DFT results

| Formula | Symmetry | System | Functional | Remark | Result |
|---|---|---|---|---|---|
| F-covered monoclinic ZrO2(-111), 18.0 F atoms/nm² | - | reaction Zr* + 4 F* + 3 HBr(g) → Zr vacancy + ZrFBr3(g) + 3 HF(g) at a top Zr atom (originally bonded to 6 F; already out on the surface, 6.4 Å from its lattice site), rebuilt surface geometry, in-plane cell area 1.33 nm² | RPBE//r²SCAN+rVV10 | r2SCAN+rVV10 missed its lab check on which materials etch; the surface has many rebuilt forms, and lower ones may exist; the surface is metastable, as it has a lower form | overall ΔE per removed atom 1.60 eV |
| reactant complex of the gas-phase silylation Cu(dmap)2 + SiHCl3 → Cu(SiCl3)(dmap) + Hdmap | - | doublet; Hdmap: 1-dimethylamino-2-propanol, dmap: 1-dimethylamino-2-propoxide | ωB97X-D3(BJ) | - | r(Cu–O) of the scissile bond 1.90 angstrom; Mayer bond order of the reaction's scissile Cu–O bond 1.07; r(H–Si) of the scissile bond 1.45 angstrom; Mayer bond order of the reaction's scissile H–Si bond 0.94; r_Cu–Si (bond formed during the reaction) 3.72 angstrom; Mayer bond order (MBO) of the Cu–Si bond created during the reaction 0.00 |
| amorphous La2O3 on amorphous HfO2 | - | O atom (bonded to 4 La at 2.25 to 3.15 Å; 6.3 Å from the defect's centre; 4.9 Å into the amorphous La2O3 from the other interface) at an O vacancy (charge +2; 3.5 Å into the amorphous La2O3 from the interface) in a stack | r²SCAN ΔSCF on HSE06 geometries | atoms' shifts narrowly missed their lab check; one small model of the interface; includes a wider rearrangement of the stack | O 1s binding energy shift with respect to the same atom without the defect 0.17 eV |
| electron-impact ion-pair formation from gas-phase Fe(OAc)3 yielding Fe(OAc)2⁺ and OAc⁻ | - | - | PBE0-D3(BJ)//ωB97X-D3(BJ) | not checked against measurements | thermochemical threshold E_th(0 K) 7.73 eV |
| clean Cu(111) | - | surface Cu atom (bonded to 9 Cu, and to Sn of the adsorbate; level with the adsorbate-free surface's top heavy atom; one of 3 alike) beside reacted SnH4 (split into H2Sn (on Cu) and 2 × H (on Cu)), adsorbate coverage of 1.14 per nm² | PBEsol ΔSCF on r²SCAN+rVV10 geometries | its lab check passed, but had no case like this; other products may be lower | E_B(Cu 2p3/2) (E_F = 0, calibrated to one experimental line) 932.83 eV; XPS chemical shift of Cu 2p3/2 from the substrate component 0.02 eV |
| 2H-WSe2 | P63/mmc | O on Se's site next to Ta on W's site, 2H polytype, at the measured lattice, charge -1, Cs symmetry, atom: the defect's O, with 2 W and 1 Ta as neighbours | r²SCAN | - | largest principal self-force constant with all other atoms frozen 15.1 eV/Å²; on-site force constant along the intermediate principal axis (all other atoms fixed) 13.5 eV/Å²; on-site IFC (softest axis, other atoms fixed) 13.4 eV/Å² |
| clean wurtzite ZnO(10-10) | - | ordered monolayer of the phosphonic acid C6H7O3P (R-PO(OH)2 → RPO3H* + H*, R = phenyl, H* on a surface anion), packing density 2.98 molecules/nm², 1 per supercell | rev-vdW-DF2 | this kind of calculation missed its lab check; such changes were mostly too negative | change in work function after coating, taken as the vacuum-level step with band bending neglected -0.72 eV |
| single-layer GaSe stacked on polar single-layer CuBiP2Se6 | - | polar layer strained into a √3×√3 on 1×1 coincidence cell at 30° rotation, with both its copper side and its dipole facing GaSe | rev-vdW-DF2 | not checked against measurements | electrostatic potential jump across the slab, top minus bottom vacuum 0.258 V |
| clean Au(111) | - | etch step SF6(g) → F (on 2 Au) + SF5 (on 2 Au), where the SF5 is held only through its F, with no bond from its S to the surface (SF6 breaking its S-F bond), periodic surface cell, 1.16 nm² in area | RPBE//r²SCAN+rVV10 | not checked against measurements | ΔE_ads before reaction (negative if bound) 0.18 eV; E(product) − E(separated reactants) 1.08 eV |
| HfO2 | #29 | interstitial O neighboring Zr replacing Hf, charge 0, at a 3-fold site of O, C1 symmetry, atom: the defect's O, with 1 O, 3 Hf and 1 Zr as neighbours | r²SCAN | - | largest wavenumber from the one-atom partial Hessian (rest of the lattice frozen) 764 cm^-1; Einstein-oscillator wavenumber ν̃_E for one atom vibrating along its second-stiffest axis in an otherwise rigid lattice 509 cm^-1; lowest vibrational wavenumber from the single-atom partial Hessian (all other atoms frozen) 302 cm^-1 |
| a-InGaZnO (In:Ga:Zn = 1:1:4) | - | H atom (of a hydroxyl; nearest O at 1.002 and 1.59 Å; its O has Zn at 2.04 Å (which has 5 O), Zn at 2.04 Å (4 O), Zn at 2.09 Å (4 O)) at interstitial H (charge -1; as a hydroxyl; nearest metals Zn at 2.3 Å, Zn at 2.5 Å, Zn at 2.5 Å, Zn at 2.6 Å and Ga at 2.9 Å) | HSE06 on r²SCAN geometries | such values missed their lab check, which had only other elements; a learned potential made the glass; it may ionize in a larger cell; metals trap two of the electrons, and in HSE06 such forms are almost never as stable as charge +1; includes a lasting rearrangement of the glass | nuclear quadrupole coupling constant C_Q of ²H 0.185 MHz; η_Q 0.06 |
| an extra Re atom in amorphous W50Si20N30 | - | relaxed from the largest voids, mean over sites | RPBE on r²SCAN geometries | the same calculation in r2SCAN missed its lab check; a learned potential made the glass; an estimate, as the glass settled further at some sites; a lower path may be missing; single hops understate the barrier to diffusion | E_sol at the TS of the minimum-barrier hop (vs. bulk Re) 2.52 eV |
| clean Ti(0001) | - | ordered monolayer of the thiol C4H10S (R-SH → RS* + ½ H2, R = butyl), packing density 5.39 molecules/nm², 2 per supercell | BEEF-vdW on rev-vdW-DF2 geometries | this kind of calculation missed its lab check; r2SCAN+rVV10's magnetism here may be an artefact; such changes were mostly too negative; without spin, though the layer may be magnetic | work function change upon coating -1.99 eV |
| the reaction CoH(PF3)4* → Co(PF3)4* + H* on Si-terminated CoSi2(111) precovered with 6.1 Si per nm² | - | 1.49 nm² cell | optB88-vdW//rev-vdW-DF2 | this method puts whole depositions too far uphill; the surface itself rearranges | Δ_rE for separately adsorbed species -1.00 eV |
| aqueous H2O2/HCl oxidation of the edge Si(OH)F-Si bond on an H-terminated Si10 cage representing Si(100) | - | microsolvated by 3 additional waters, 1 M etchant with its components preassociated, oxidation via a stepwise route | LC-ωPBE-D3(BJ)/SMD//B3LYP-D4 | this method missed its lab check; in ωB97M-V/SMD it lies below a neighboring minimum, so is no barrier from that side | ΔG‡(TS1) relative to separated reactants (Si–O formation + 2 H transfers, 25 °C) 48.1 kJ mol⁻¹ |
| homogeneous gas reaction Al(CH3)2Cl + Br → Al(CH2)(CH3)Cl + HBr (abstraction by Br) | - | - | ωB97M-V//ωB97X-D3(BJ) | - | Eckart-barrier tunneling enhancement factor at the highest saddle point at 100 °C 1; Eckart-barrier tunneling enhancement factor at the highest saddle point at 200 °C 1; Eckart-barrier tunneling enhancement factor at the highest saddle point at 300 °C 1; Eckart-barrier tunneling enhancement factor at the highest saddle point at 400 °C 1 |
| W2C | #162 | vacancy-assisted Bi migration, W sublattice, paired with V_W, rich limits at the elemental references or the onset of spontaneous vacancy formation, other compounds not considered | optB86b-vdW on r²SCAN geometries | the same calculation in r2SCAN missed its lab check; diffusion in real samples may be far faster | E_a for diffusion, equilibrium c_v, W-rich 3.64 eV; E_a for diffusion, equilibrium c_v, C-rich 3.56 eV |
| free-standing TiO2(110) (α-PbO2-type parent phase, Pbcn, No. 60, thickness of 4 cation layers) | - | indexed in a 4.5 × 5.5 × 4.9 Å basis, double-sided H2O adsorption, 2 per side per 35 Å² cell | one-shot HSE06 on r²SCAN+rVV10 orbitals and geometries | not checked against measurements; these methods wrongly put other TiO2 phases below rutile | E − E(bulk P42/mnm rutile + free H2O) at 0 K -38.0 meV per cation; relative energy of the corresponding bulk phase (bulk rutile, P42/mnm, taken as zero) -8.7 meV per cation |
| Si dopant at the coincidence-matched Ru(0001)–Ti(0001) heterointerface | - | solute coverage 1 atom per 1.01 nm², 16:13 coincidence cell, 13.9° rotation, Ti strained 2.2% and 2.2% | PBEsol | the same calculation in r2SCAN missed its lab check; an idealized interface, with no sites tried inside the Ti; a lower structure may exist; the conductor would break within itself first | Rice-Wang change in work of separation per solute atom, solute on the Ti fracture surface (negative if embrittling) 0.54 eV |
| amorphous In-Ga oxide (In:Ga = 3:1) | - | O atom (bonded to 4 In; 3.35 Å from the defect) at interstitial H (charge +1; as a hydroxyl; nearest metals Ga at 2.5 Å, In at 2.5 Å, In at 2.6 Å, In at 2.6 Å and In at 3.1 Å) | r²SCAN | such values missed their lab check; a learned potential made the glass | ¹⁷O NMR quadrupolar coupling parameter C_Q 3.36 MHz; η_Q 0.83 |
| GaAs | - | Sn replacing As, charge 0, spin 1/2, about C1 symmetry, nucleus: Ga with 3 As at 2.43 to 2.45 Å and 1 Sn at 2.65 Å, 2.65 Å from the atom with the most spin | HSE06 | probably depends on the cell's size; sensitive to the k-mesh; the isotropic part lacks core polarization | gallium-69 hyperfine parameter along the principal axis of weakest coupling 10.6 MHz; ⁶⁹Ga principal hyperfine coupling constant (second largest in magnitude) 12.0 MHz; largest-magnitude principal value of the ⁶⁹Ga hyperfine tensor 148 MHz |
| aluminum substituting for zirconium near the interface of amorphous ZrO2 on amorphous Al2O3 | - | at a depth of 1.3 Å in amorphous ZrO2 from interface 1, 7-fold coordinated by O | HSE06 | one site in one model; a metastable level; not converged with the cell's size; this method missed its lab check; includes rebonding | ε_vert(0→-1) − E_VBM(a-ZrO2) 3.14 eV; Franck-Condon relaxation energy in charge state -1 after the vertical transition from 0 2.11 eV; ΔQ (0/-1) 16.8 amu^½ Å |
| alpha-quartz SiO2 | #154 | interstitial Na atom neighboring Al replacing Si, ground-state configuration in each charge state | r²SCAN | not checked against measurements | lowest eigenvalue of the elastic dipole tensor in charge state 0 (positive for lattice expansion) 3.0 eV; intermediate eigenvalue of the elastic dipole tensor in charge state 0 (positive for lattice expansion) 4.8 eV; elastic dipole tensor, max. principal value (q = 0, > 0 for expansion) 9.5 eV |
| Hf(NEtMe)4 adsorbed on bare GaN(10-10) | - | molecular adsorption, coverage 0.55 nm⁻² | r²SCAN+rVV10 | partly dissociated, with a bond stretched by over 18% | adsorbate charge state from Bader charge analysis (net charge, electron gain negative) 0.14 e; E_vac(after adsorption) − E_vac(before adsorption) -1.00 eV |
| gas-phase dissociation FeCpMe(CO)2 → FeCp(CO)2 + CH3 | - | - | PBE0-D3(BJ)//ωB97X-D3(BJ) | not checked against measurements | bond strength (BDE, 0 K) 1.68 eV |
| Al2MgO4 spinel | #227 | Sc replacing Al | r²SCAN | - | Bader charge of the Sc atom in charge state 0 2.07 e |
| transition state for the gas-phase addition reaction VOCl3 + BCl3 → V(BCl2O)Cl4 | - | elementary reaction 2 of 2 in the spin-singlet route | ωB97X-D3(BJ) | - | imaginary frequency ν‡ (absolute value) 206 cm^-1; Hirshfeld charge of the first reactant fragment 0.03 e |
| amorphous In-Ga-Zn oxide (In:Ga:Zn = 2:1:2) | - | In atom (bonded to 6 O; to 5 O without the defect; 2.65 Å from the defect) at interstitial H (charge -1; as a hydroxyl; nearest metals In at 2.7 Å, Zn at 2.7 Å, Zn at 2.7 Å, Ga at 2.9 Å and Zn at 3.0 Å) | r²SCAN | such values missed their lab check, which had only other elements; a learned potential made the glass; metals trap two of the electrons, and in HSE06 such forms are almost never as stable as charge +1; includes a lasting rearrangement of the glass | ¹¹⁵In quadrupole coupling C_Q (eQV_zz/h) -198 MHz; η_Q 0.63 |
| tetragonal PbTiO3 | P4mm | Re on Pb's site | r²SCAN with HSE06 band edges | spin-orbit coupling matters here, and is left out; less sure for a partly filled d or f shell; the host's gap is unsure | ε(4+/3+) − E_v 1.42 eV; E_c − ε(4+/3+) 1.64 eV; ε(3+/2+) − E_v 1.74 eV; E_c − ε(3+/2+) 1.32 eV; ε(-/3-) − E_v 2.51 eV; E_c − ε(-/3-) 0.54 eV |
| clean NiSi(010) (Pnma setting, b the shortest axis) | - | Cl atom (in Cl4W; bonded to W, and to Si of the surface) of reacted WCl5 (split into Cl4W (on Ni and Si) and Cl (on Si)), adsorbate coverage of 0.89 per nm² | r²SCAN on r²SCAN+rVV10 geometries | the thin slab distorts; the surface is metastable, as it has a lower form; other products may be lower | Bader charge on Cl in the ground state -0.71 e; final-state Bader charge of Cl, including the core-hole charge -0.09 e; adsorbate Bader electron gain in the core-hole state (overstates charge transfer) 0.56 |
| clean Si(100)-p(2×2) buckled-dimer surface after addition of 0.8 HBr per nm² | - | recoil ejection of SiBr from the surface, SiBr group with 3 Si–Si bonds to the solid and its Si at 2.09 Å below the outermost atom, launched as a whole with 17.86 eV along the outward normal, 1.18 nm² surface cell, T = 0 K, single trajectory | r²SCAN molecular dynamics | - | vertical displacement of SiBr at 9.28 fs 0.52 angstrom; vertical displacement of SiBr at 18.97 fs 1.04 angstrom; vertical displacement of SiBr at 28.92 fs 1.53 angstrom; vertical displacement of SiBr at 39.22 fs 2.01 angstrom; vertical displacement of SiBr at 51.72 fs 2.56 angstrom; vertical displacement of SiBr at 62.96 fs 3.04 angstrom |
| reaction SiH3Cl* → SiH3* + Cl* on Si-terminated TaSi2(10-12) precovered with 9.2 Cl per nm² | - | slab area 1.53 × 10⁻¹⁴ cm² per cell | harmonic transition-state theory on rev-vdW-DF2 | this method missed its lab check on clean surfaces' barriers; the layer has a lower arrangement that the search missed; the barrier may be too high, as the path starts above the reactants' lowest state; the surface itself rearranges; counts from the reactant's rearranged layer; the top may be too high, as its layer is in a higher form than the reactant's; may include a further rebuilding of the surface; the layer is metastable | log10 of the reactive sticking coefficient at 300 °C, neglecting site blocking by the layer -27.5 |